Computed values

| Compound | Symmetry | Case | Method | Result |
|---|---|---|---|---|
| NbRbH$_2$Cl$_8$ | P-1, No. 2 | - | r2SCAN+rVV10 shifted to the HSE06 gap | refractive index at 589 nm (at 51° from b) 1.93; refractive index at 589 nm (at 34° from a) 1.95; refractive index at 589 nm (at 32° from c) 1.99 |
| Ni$_2$YSbO$_6$ | R3, No. 146 | - | r2SCAN+U | electrons per atom (filled shells, Sb 5p) 1.1; band centre from the valence band top (filled shells, Sb 5p) -4.86 eV; electrons per atom (filled shells, O 2p) 5.1; band centre from the valence band top (filled shells, O 2p) -2.73 eV |
| Al$_2$GaZnSr | I4mm, No. 107 | - | r²SCAN | reflectance (450 nm) 56 %; reflectance (550 nm) 59 %; reflectance (633 nm) 54 %; reflectance (650 nm) 53 % |
| Ga$_3$ZnRh$_4$La$_2$ | P-4m2, No. 115 | - | r²SCAN | reflectance (450 nm) 55 %; reflectance (550 nm) 58 %; reflectance (633 nm) 53 %; reflectance (650 nm) 53 % |
| Au$_3$Mg$_5$Sr | Cmcm, No. 63 | - | r²SCAN | states at the Fermi level per eV per atom of its element (Sr 4d) 0.75; states at the Fermi level per eV per atom of its element (Au 5d) 0.042 |
| CrBeDy$_3$S$_7$ | P6$_3$, No. 173 | - | r²SCAN | hole mass (in the ab plane) 1.2 m_e; hole mass (along c) 0.73 m_e |
| Ti4CON2 | P2/m | - | HSE | computed band gap 0.00 eV |
| FrMnF4·2H2O | C2/c | - | r2SCAN+U shifted to the HSE06 gap | refractive index at long wavelengths 1.49; electronic permittivity 2.23; refractive index at 589 nm 1.51; birefringence at long wavelengths 0.061; birefringence at 589 nm 0.065; Abbe number 62 |
| GaV$_4$MgC$_2$ | P-6m2, No. 187 | - | r²SCAN | field gradient Vzz (Mg) -1.27 ×10²¹ V/m²; field gradient's asymmetry (Mg) 0.00; quadrupole coupling size (Mg) 6.12 MHz; highest NQR line (Mg) 1.83 MHz; field gradient Vzz (Ga) -13.3 ×10²¹ V/m²; field gradient's asymmetry (Ga) 0.00 |
| RuW$_3$V$_6$ | P2$_1$/m, No. 11 | 99Ru Mössbauer resonance | r²SCAN | isomer shift against Ru metal (Ru) 0.17 mm/s; quadrupole coupling (Ru) -0.17 mm/s; field gradient Vzz (Ru) -2.17 ×10²¹ V/m²; field gradient's asymmetry (Ru) 0.30 |
| Na$_2$Mg(SO$_4$)$_2$·16H$_2$O | P-1, No. 2 | - | r2SCAN+rVV10 | electrons per atom (filled shells, H 1s) 0.4; band centre from the valence band top (filled shells, H 1s) -6.10 eV; electrons per atom (filled shells, S 3p) 1.2; band centre from the valence band top (filled shells, S 3p) -5.60 eV; electrons per atom (filled shells, O 2p) 5.0; band centre from the valence band top (filled shells, O 2p) -2.71 eV |
| AgCs$_2$AsI$_6$ | Fm-3m, No. 225 | - | r2SCAN+rVV10 | mean Bader charge (Cs) 0.84 e; mean Bader charge (Ag) 0.40 e; mean Bader charge (As) 0.60 e; mean Bader charge (I) -0.45 e |
| CdB3O3(OH)5·H2O | P-1 | - | r2SCAN+rVV10 | formation energy -1.71 eV/atom |
| Ti2AuZn6 | Cmmm | - | r²SCAN | states at the Fermi level 0.47 per eV per atom |
| Pd$_2$Mg$_2$CaAs$_2$ | R-3m, No. 166 | - | r²SCAN | plasma frequency 3.50 eV; rms Fermi velocity 6.55 ×10⁵ m/s; resistivity times mean free path 27.0 ×10⁻¹⁶ Ω m²; lowest plasma frequency 3.44 eV; highest plasma frequency 3.53 eV; resistivity times mean free path along best axis 25.7 ×10⁻¹⁶ Ω m² |
| Y4PTeSe2 | P2/m | - | r2SCAN+rVV10 | daylight through a 10 nm film 69 %; width of hyperbolic range 0.50 eV; mean interband ε2 from 800 to 2500 nm 14 |
| Sn$_3$PtRh$_2$Y$_3$ | P-62m, No. 189 | - | r²SCAN | formation energy -1.00 eV/atom |
| PdSr$_{10}$ | C2/m, No. 12 | - | r²SCAN | plasma frequency 1.29 eV; rms Fermi velocity 2.41 ×10⁵ m/s; resistivity times mean free path 79.0 ×10⁻¹⁶ Ω m²; lowest plasma frequency 0.97 eV; highest plasma frequency 1.46 eV; resistivity times mean free path along best axis 66.3 ×10⁻¹⁶ Ω m² |
| Pd$_4$Sr$_4$O$_{11}$ | Pm, No. 6 | - | r2SCAN+SOC | valence spin splitting 9 meV; valence spin splitting coefficient α 0.11 eV Å; conduction spin splitting 10 meV |
| BeMgTe$_2$ | I-42d, No. 122 | - | r2SCAN+rVV10 | electron density of states mass 0.38 m_e; effective density of conduction states at 300 K 5.9e+18 per cm³; distance to the next conduction band 0.78 eV; hole mass 0.65 m_e; hole density of states mass 1.0 m_e; effective density of valence states at 300 K 2.6e+19 per cm³ |
| ZnSc$_2$ | Cmcm, No. 63 | - | r²SCAN | reflectance (450 nm) 52 %; reflectance (550 nm) 48 %; reflectance (633 nm) 52 %; reflectance (650 nm) 52 % |
| Hf4AuInC2 | P-6m2 | - | r²SCAN | mean Bader charge (Hf) 1.71 e; mean Bader charge (Au) -1.37 e; mean Bader charge (In) -0.94 e; mean Bader charge (C) -2.27 e |
| V$_2$TaB$_6$ | P6/mmm, No. 191 | - | r²SCAN | bulk modulus 300 GPa |
| Ag$_2$PdCa | Cmcm, No. 63 | - | r²SCAN | plasma frequency 4.71 eV; rms Fermi velocity 7.40 ×10⁵ m/s; resistivity times mean free path 17.2 ×10⁻¹⁶ Ω m²; lowest plasma frequency 4.24 eV; highest plasma frequency 5.17 eV; resistivity times mean free path along best axis 14.5 ×10⁻¹⁶ Ω m² |
| CdO | Fm-3m | - | r²SCAN | mean Bader charge (Cd) 1.25 e; mean Bader charge (O) -1.25 e |
| IrRh$_2$Ge$_4$ | C2/m, No. 12 | - | r²SCAN | nearest neighbours (Rh–Ge) 2.37 Å; nearest neighbours (Ir–Ge) 2.47 Å |
| Pd$_2$Ni$_2$TiHf$_2$As$_4$ | Pm, No. 6 | - | r²SCAN | electrons per atom (filled shells, Pd 4d) 9.2; band centre from the Fermi level (filled shells, Pd 4d) -3.86 eV; electrons per atom (filled shells, As 4s) 1.5; band centre from the Fermi level (filled shells, As 4s) -12.24 eV; electrons per atom (filled shells, As 4p) 3.8; band centre from the Fermi level (filled shells, As 4p) -4.38 eV |
| Sn$_2$RhLa$_3$ | Pnma, No. 62 | - | r²SCAN | mean Bader basin volume (La) 25.9 Å³; mean Bader basin volume (Rh) 25.8 Å³; mean Bader basin volume (Sn) 38.5 Å³ |
| Ag$_2$PdLa$_3$ | Cmmm, No. 65 | - | r²SCAN | unscreened plasma energy of free electrons 4.23 eV; least unscreened plasma energy over polarisations 3.74 eV; lowest plasmon 10.62 eV; sunlight absorbed by an opaque piece 42 %; daylight through a 10 nm film 30 %; width of hyperbolic range 0.00 eV |
| La10Sn3Bi3 | P-62m | - | r²SCAN | volume 34.8 Å³/atom |
| Rb2LaBiTe4 | P2/m | - | r2SCAN+rVV10 | distance to the next valence band 0.02 eV |
| SnTlLiF$_4$ | P2$_1$/m, No. 11 | - | r²SCAN | volume 17.0 Å³/atom |